Q: What does transition-state theory on r2SCAN+rVV10 give for the reaction [C4H9O3P]H* + MoO2Cl2 → [C4H9O3P]MoO2Cl* + HCl at a full inhibitor layer of butylphosphonic acid (bound by BuPO3H2 + OH* → PC4H10O3* + H2O; 3.3 per nm²) on non-crystalline HfO₂ with 6.7 surface OH groups per square nanometer (10 Pa gas pressure, 1.19 nm² cell) (remark: not checked against measurements; an unconfirmed saddle; one patch of a glass that a learned potential made; the separated products may be too high; with estimated vibrations)?
A: The log10 of the net rate per site in s⁻¹ at 250 °C, ignoring competing reactions is -0.8, the log10 of the net rate per site in s⁻¹ at 400 °C, ignoring competing reactions is -0.8 and the log10 of the net rate per site in s⁻¹ at 550 °C, ignoring competing reactions is -0.7.

Q: What does HSE06-D3(BJ)//r2SCAN+rVV10 give for the etch step (*Si)2(*SiH)SiCl + HF(g) → (*Si)2SiClF + *SiH2 (HF breaking the Si-Si dimer bond) on H/Si(100)-(2×1) with H-Si-Si-H dimers (cell area 1.18 nm²) (remark: not checked against measurements)?
A: The ΔE_ads prior to reaction (< 0 when bound) is -0.30 eV and the energy change on forming the product from the separated reactants is -1.12 eV.